{"formula": "ScAgGe", "sg": "P-62m", "case": "(10-10) surface, 13.8 Å film", "xc": "r2SCAN meta-GGA", "surface energy [J m⁻²]": 1.43}
{"formula": "ordered Mo3Sb0.5As0.5", "sg": "Pm-3", "xc": "SG4", "ΔHf [eV atom⁻¹]": 0.00}
{"formula": "ZrTiSn2S8", "sg": "P2/m", "xc": "mBEEF", "remark": "doubtful: the average over energy may be far from the value at the Fermi level itself, and can even change the other way", "DOS near EF (about ±0.4 eV) [states/eV per atom]": 0.089}
{"formula": "YbPdCu4", "sg": "F-43m", "case": "point defect Ca_Yb, 1 out of 4", "xc": "SOGGA11", "ΔE_sub [eV]": 0.58}
{"formula": "ZrCuAl", "sg": "P-62m", "case": "(10-10) surface, 5.7 Å film", "xc": "DFT (PBEsol)", "surface energy [J m⁻²]": 2.25}
{"formula": "Sc2Se2Te", "sg": "Immm", "xc": "PET-OMAD-S (machine-learned potential)", "remark": "without LO-TO splitting", "top zone-centre optical mode [cm^-1]": 251}
{"formula": "ZrNiCuZn", "sg": "F-43m", "case": "point defect Pt_Ni, 1 out of 8", "xc": "vdW-DF-cx", "DOS near EF (about ±0.4 eV) [states/eV per atom]": 0.682}
{"formula": "Ga6P5Sb", "sg": "Cm", "xc": "MACE-MPA-0+D3(BJ) (machine-learned potential)", "θD^el [K]": 313.0}
{"formula": "Li2BaMg2Si2", "sg": "R-3m", "case": "(10-10) surface, 6.5 Å thick film", "xc": "rMS-RPBEl", "DOS near EF (about ±0.2 eV) [states/eV per atom]": 0.374}
{"formula": "ZrTi6N7", "sg": "I4/mmm", "case": "point defect C_N (site 1 of 4), x_C = 14.3%", "xc": "HSE06 hybrid DFT", "DOS near EF (about ±0.4 eV) [states/eV per atom]": 0.293}
{"formula": "CaLa2Pd", "sg": "Pnma", "xc": "DFT (PBEsol)", "DOS near EF (about ±0.4 eV) [states/eV per atom]": 1.111, "shear modulus (VRH average) [GPa]": 13.57, "VRH Young's modulus [GPa]": 36.18, "ν (Hill average)": 0.333, "longitudinal wave speed cL in a polycrystal [km/s]": 3.055, "transverse wave speed cT in a polycrystalline solid [km/s]": 1.529}
{"formula": "Cu3Sn", "sg": "P63/mmc", "case": "point defect Pd_Sn, 1 out of 6", "xc": "DFT (PBEsol)", "DOS near EF (about ±0.4 eV) [states/eV per atom]": 0.302}
{"formula": "Nb4CrSi3", "sg": "I4/mcm", "case": "(101) surface, 6.6 Å thick film", "xc": "PET-OMat-S (machine-learned potential)", "surface energy [J m⁻²]": 2.26}
{"formula": "SrBiO3", "sg": "C2/c", "case": "point defect Sn_Bi (site 2 of 2), 1 out of 8", "xc": "r2SCAN meta-GGA", "ΔE_sub [eV]": -1.53}
{"formula": "TiRhP", "sg": "P-62m", "xc": "DFT (PBEsol)", "lowest zone-center optical phonon frequency (negative if imaginary) [cm^-1]": 104.2}
{"formula": "CdHg2SSe2", "sg": "Cmc21", "case": "(100) surface, 12.8 Å thick film", "xc": "r2SCAN meta-GGA", "electron affinity [eV]": 4.78}